| Formula | Symmetry | System | Theory | Remark | top zone-centre optical mode [cm⁻¹] |
|---|---|---|---|---|---|
| NiAs-type TiS | - | -2.4% uniaxial strain along [1-100] | vdW-DF2 | without LO-TO splitting | 305 |
| In2Al2N3As | Pmm2 | on the lattice of Ga2Al2N3As | hybrid DFT (HSE06) | without LO-TO splitting | 773 |